At the r2SCAN level, the (0001) surface of Ta4Nb2W3 (P-3m1) shows a surface energy of 3.10 J/m².
According to r2SCAN, the (1 1 1) face of ScRa5O6 (C2/m, No. 12) (remark: perhaps lowered by a distortion) has a surface energy of 0.18 J/m².
According to r2SCAN+rVV10, the (001) surface of LaIr2Ge2 (P4/nmm) has a surface energy of 1.70 J/m².
According to r2SCAN, the (0 2 3) face of CuLa16O16Se3S8 (Cm, No. 8) has a surface energy of 0.69 J/m².
At the r2SCAN level, the (0001) face of VTi8La7Sb8O48 (P312, No. 149) shows a surface energy of 1.18 J/m².
At the r2SCAN level, the (2 1 1) face of ReCr4 (I4/m, No. 87) shows a surface energy of 3.06 J/m².
At the r2SCAN+U level, the (3 1 1) face of gamma-nickel orthosilicate shows a surface energy of 1.96 J/m².
At the r2SCAN level, the (3 1 0) face of La4Si3 (I-43d, No. 220) shows a surface energy of 1.04 J/m².
At the r2SCAN level, the (11-20) face of ZnBa2TeO6 (R-3m, No. 166) shows a surface energy of 0.99 J/m².
At the r2SCAN level, the (0001) face of 312 MAX phase SnTi3C2 shows a surface energy of 1.79 J/m².
According to r2SCAN, the (0 0 1) face of PdTbKO3 (C2/m, No. 12) has a surface energy of 0.45 J/m².
At the r2SCAN level, the (1 5 0) face of AgHf2N (Cmcm, No. 63) shows a surface energy of 1.72 J/m².
According to r2SCAN+rVV10, the (0 1 0) face of In2MgGeN4 (Pmn21, No. 31) has a surface energy of 1.77 J/m².
According to r2SCAN, the (10-12) face of La8CaSrSi6O26 (P3, No. 143) has a surface energy of 1.13 J/m².
At the r2SCAN level, the (0 1 0) face of CaSrO2 (Pnma, No. 62) shows a surface energy of 1.09 J/m².
At the r2SCAN level, the (211) surface of ZrSn15O32 (Fmmm) shows a surface energy of 1.70 J/m².
According to r2SCAN, the (130) surface of HgCd5O6 (C2/m) has a surface energy of 0.93 J/m².
According to r2SCAN, the (2 1 1) face of Pt7Co (Fm-3m, No. 225) has a surface energy of 2.04 J/m².
According to r2SCAN+rVV10, the (1 0 0) face of Sn3CoAg8Te4S8 (Fmm2, No. 42) has a surface energy of 0.47 J/m².
According to r2SCAN, the (1 1 2) face of Ga3Ni12Hf (P4/mmm, No. 123) has a surface energy of 2.20 J/m².
According to r2SCAN, the (3 1 0) face of PuSb3 (C2/m, No. 12) has a surface energy of 0.42 J/m².
According to r2SCAN, the (1 1 2) face of D022-Mn3Ge (I4/mmm, No. 139) has a surface energy of 1.19 J/m².
According to r2SCAN+rVV10, the (10-16) surface of ZrSnSe4 (P-3m1) has a surface energy of 0.42 J/m².
At the r2SCAN+rVV10 level, the (1 1 -1) face of Ir2Y5O12 (C2/m, No. 12) shows a surface energy of 1.49 J/m².
At the r2SCAN level, the (0 0 1) face of AuLaSrSi3 (Fmmm, No. 69) shows a surface energy of 1.15 J/m².
According to r2SCAN, the (1 1 1) face of TiHf7O16 (P-1, No. 2) has a surface energy of 1.19 J/m².
At the r2SCAN level, the (100) surface of Sc12Co6In (Im-3) shows a surface energy of 1.46 J/m².
According to PBEsol, the (01-12) surface of HfNi6Si4 (R-3m) (no spin) has a surface energy of 1.97 J/m².
According to r2SCAN+rVV10, the (1 0 -1) face of Ga7InSe20 (Cm, No. 8) has a surface energy of 0.15 J/m².
According to r2SCAN+rVV10, the (11-22) face of Pb2Na2S3 (P-3m1, No. 164) has a surface energy of 0.32 J/m².
According to r2SCAN, the (1 0 0) face of BaLi2GeTe4 (I-42m, No. 121) has a surface energy of 0.33 J/m².
According to r2SCAN, the (1 1 0) face of calcium metagermanate (CaGeO3) (I41/a, No. 88) has a surface energy of 1.47 J/m².